one Mo adatom at the A step of Pd(111), the step with a square microfacet / transition-state theory on PBEsol (remark: the same calculation in r2SCAN+rVV10 missed its lab check on barriers; the adatom is metastable, as it's lower once it enters or rearranges the surface; functionals disagree on its spin; the prefactor is assumed, and may be tenfold off; only a scale, as the barrier is under 3 kT) / on-terrace surface-diffusion hopping rate per path at 25 °C: 4.6e+11 s⁻¹ / on-terrace surface-diffusion hopping rate per path at 100 °C: 7.3e+11 s⁻¹ / on-terrace surface-diffusion hopping rate per path at 250 °C: 1.2e+12 s⁻¹ / on-terrace surface-diffusion hopping rate per path at 400 °C: 1.6e+12 s⁻¹
one Zn adatom at the A step of Au(111), the step with a square microfacet / transition-state theory on PBEsol with r2SCAN+rVV10's prefactor (remark: the same calculation in r2SCAN+rVV10 missed its lab check on barriers; only a scale, as the barrier is under 3 kT) / on-terrace surface-diffusion hopping rate per path at 250 °C: 1.4e+11 s⁻¹ / on-terrace surface-diffusion hopping rate per path at 400 °C: 2.5e+11 s⁻¹
one Zn adatom at the A step of Ni(111), the step with a square microfacet / transition-state theory on RPBE (remark: the same calculation in r2SCAN+rVV10 missed its lab check on barriers; only a scale, as the barrier is under 3 kT) / on-terrace surface-diffusion hopping rate per path at 25 °C: 1.7e+11 s⁻¹ / on-terrace surface-diffusion hopping rate per path at 100 °C: 2.6e+11 s⁻¹ / on-terrace surface-diffusion hopping rate per path at 250 °C: 4.2e+11 s⁻¹ / on-terrace surface-diffusion hopping rate per path at 400 °C: 5.5e+11 s⁻¹
one Co adatom at the A step of Zr(0001), the step with a square microfacet / transition-state theory on RPBE with PBEsol's prefactor (remark: the same calculation in r2SCAN+rVV10 missed its lab check on barriers; the program warned about an electronic state; functionals disagree on its spin; the slab's magnetism may be an artefact) / on-terrace surface-diffusion hopping rate per path at 25 °C: 2.1e+06 s⁻¹ / on-terrace surface-diffusion hopping rate per path at 100 °C: 3.6e+07 s⁻¹ / on-terrace surface-diffusion hopping rate per path at 250 °C: 9.6e+08 s⁻¹ / on-terrace surface-diffusion hopping rate per path at 400 °C: 5.9e+09 s⁻¹
a single Mg adatom at a close-packed step of Nb(110) / transition-state theory on RPBE with PBEsol's prefactor (remark: the same calculation in r2SCAN+rVV10 missed its lab check on barriers; the slab's magnetism may be an artefact) / on-terrace surface-diffusion hopping rate per path at 25 °C: 8e+10 s⁻¹
a single Au adatom at an A step (with a square microfacet) of Re(0001) / transition-state theory on r2SCAN+rVV10 (remark: this method missed its lab check on barriers) / on-terrace surface-diffusion hopping rate per path at 25 °C: 4.1e+08 s⁻¹ / on-terrace surface-diffusion hopping rate per path at 100 °C: 2.1e+09 s⁻¹ / on-terrace surface-diffusion hopping rate per path at 250 °C: 1.3e+10 s⁻¹ / on-terrace surface-diffusion hopping rate per path at 400 °C: 3.7e+10 s⁻¹
Ti/Ag(111) (single adatom, B step, triangular microfacet) / transition-state theory on r2SCAN+rVV10 (remark: this method missed its lab check on barriers; the adatom is metastable, as it's lower once it enters or rearranges the surface; only a scale, as the barrier is under 3 kT) / on-terrace surface-diffusion hopping rate per path at 25 °C: 1.4e+12 s⁻¹ / on-terrace surface-diffusion hopping rate per path at 100 °C: 1.4e+12 s⁻¹ / on-terrace surface-diffusion hopping rate per path at 250 °C: 1.5e+12 s⁻¹ / on-terrace surface-diffusion hopping rate per path at 400 °C: 1.5e+12 s⁻¹
one Rh adatom at the A step of Os(0001), the step with a square microfacet / transition-state theory on PBEsol with r2SCAN+rVV10's prefactor (remark: the same calculation in r2SCAN+rVV10 missed its lab check on barriers) / on-terrace surface-diffusion hopping rate per path at 25 °C: 250 s⁻¹ / on-terrace surface-diffusion hopping rate per path at 100 °C: 28000 s⁻¹ / on-terrace surface-diffusion hopping rate per path at 250 °C: 6.1e+06 s⁻¹ / on-terrace surface-diffusion hopping rate per path at 400 °C: 1.2e+08 s⁻¹
one Hf adatom at the A step of Ru(0001), the step with a square microfacet / transition-state theory on PBEsol (remark: the same calculation in r2SCAN+rVV10 missed its lab check on barriers) / on-terrace surface-diffusion hopping rate per path at 25 °C: 6.3e+06 s⁻¹ / on-terrace surface-diffusion hopping rate per path at 100 °C: 7.8e+07 s⁻¹ / on-terrace surface-diffusion hopping rate per path at 250 °C: 1.4e+09 s⁻¹ / on-terrace surface-diffusion hopping rate per path at 400 °C: 6.8e+09 s⁻¹
Sn/Ir(111) (single adatom, B step, triangular microfacet) / transition-state theory on RPBE with r2SCAN+rVV10's prefactor (remark: the same calculation in r2SCAN+rVV10 missed its lab check on barriers; only a scale, as the barrier is under 3 kT) / on-terrace surface-diffusion hopping rate per path at 250 °C: 1e+11 s⁻¹ / on-terrace surface-diffusion hopping rate per path at 400 °C: 1.8e+11 s⁻¹
isolated Fe adatom at a close-packed step edge of W(110) / transition-state theory on PBEsol with r2SCAN+rVV10's prefactor (remark: the same calculation in r2SCAN+rVV10 missed its lab check on barriers) / on-terrace surface-diffusion hopping rate per path at 25 °C: 62 s⁻¹ / on-terrace surface-diffusion hopping rate per path at 100 °C: 7600 s⁻¹ / on-terrace surface-diffusion hopping rate per path at 250 °C: 1.8e+06 s⁻¹ / on-terrace surface-diffusion hopping rate per path at 400 °C: 3.8e+07 s⁻¹
one W adatom at the A step of Cu(111), the step with a square microfacet / transition-state theory on PBEsol with r2SCAN+rVV10's prefactor (remark: the same calculation in r2SCAN+rVV10 missed its lab check on barriers; the adatom is metastable, as it's lower once it enters or rearranges the surface; only a scale, as the barrier is under 3 kT) / on-terrace surface-diffusion hopping rate per path at 100 °C: 8.5e+10 s⁻¹ / on-terrace surface-diffusion hopping rate per path at 250 °C: 1.8e+11 s⁻¹ / on-terrace surface-diffusion hopping rate per path at 400 °C: 2.7e+11 s⁻¹